An In atom (bonded to 5 O at 2.07 to 2.18 Å) (the lower in coupling of 2 such) in amorphous indium gallium zinc oxide with an atomic ratio of In:Ga:Zn = 3:1:2 (defect-free quenched configuration #5) was studied in HSE06 on r²SCAN geometries (remark: such values missed their lab check, which had only other elements; a learned potential made the glass), where its quadrupole coupling C_Q of ¹¹⁵In equals 160 MHz.
Within HSE06 on r²SCAN geometries, an In atom (bonded to 6 O; 2.64 Å from the defect) at interstitial H (charge +1; as a hydroxyl; nearest metals Zn at 2.4 Å, Zn at 2.4 Å, In at 2.6 Å, Zn at 2.7 Å and In at 2.9 Å) in InGaZnO4 quenched into the amorphous state at 3 K ps⁻¹ (remark: such values missed their lab check, which had only other elements; a learned potential made the glass) is found to have a quadrupole coupling C_Q of ¹¹⁵In of -171 MHz.
An In atom (bonded to 5 O; 2.80 Å from the defect) at interstitial H (charge -1; as a hydroxyl; nearest metals Zn at 2.3 Å, Zn at 2.4 Å, Zn at 2.4 Å, Zn at 2.5 Å and In at 2.8 Å) in amorphous In-Zn-O with In:Zn = 1:5 was studied in DFT (r2SCAN) (remark: such values missed their lab check, which had only other elements; a learned potential made the glass; it may ionize in a larger cell; metals trap two of the electrons, and in HSE06 such forms are almost never as stable as charge +1), where its quadrupole coupling C_Q of ¹¹⁵In equals 108 MHz and its field-gradient asymmetry η equals 0.28.
An In atom (bonded to 4 O at 1.99 to 2.12 Å) in amorphous In-Ga-Zn oxide (In:Ga:Zn = 4:2:3) (defect-free, quenched sample 3) was studied in HSE06 on r²SCAN geometries (remark: such values missed their lab check, which had only other elements; a learned potential made the glass), where its quadrupole coupling C_Q of ¹¹⁵In equals -302 MHz.
An In atom (bonded to 6 O; 3.94 Å from the defect) at an O vacancy holding one H (charge -1; as H on metal; the missing O was bonded to 2 In and 2 Zn; nearest metals Ga at 1.6 Å, In at 1.6 Å, Zn at 2.1 Å, Ga at 3.2 Å and Zn at 3.4 Å) in amorphous indium gallium zinc oxide with an atomic ratio of In:Ga:Zn = 3:1:1 was studied in LAK on r²SCAN geometries (remark: such values missed their lab check, which had only other elements; a learned potential made the glass; it may ionize in a larger cell; metals trap two of the electrons, and in HSE06 such forms are almost never as stable as charge +1), where its quadrupole coupling C_Q of ¹¹⁵In equals -123 MHz.
An In atom (bonded to 6 O; 3.91 Å from the defect) at an O vacancy (charge +2; the missing O was bonded to 1 In and 2 Ga; nearest metals Ga at 1.7 Å, Ga at 1.8 Å, In at 2.1 Å, Ga at 3.0 Å and Ga at 3.2 Å) in amorphous In-Ga-O with In:Ga = 1:1 was studied in HSE06 on r²SCAN geometries (remark: such values missed their lab check, which had only other elements; a learned potential made the glass), where its quadrupole coupling C_Q of ¹¹⁵In equals 289 MHz.
An In atom (bonded to 5 O at 2.07 to 2.32 Å) in amorphous indium gallium zinc oxide with an atomic ratio of In:Ga:Zn = 2:1:2 (defect-free quenched configuration #1) was studied in r²SCAN with semicore states (remark: such values missed their lab check, which had only other elements; a learned potential made the glass), where its quadrupole coupling C_Q of ¹¹⁵In equals 268 MHz.
An In atom (bonded to 6 O at 2.12 to 2.35 Å) in amorphous In2O3 (defect-free, quenched sample 2) was studied in DFT (r2SCAN) (remark: such values missed their lab check, which had only other elements; a learned potential made the glass; the sign means little, as η is near 1), where its quadrupole coupling C_Q of ¹¹⁵In equals 161 MHz and its field-gradient asymmetry η equals 0.97.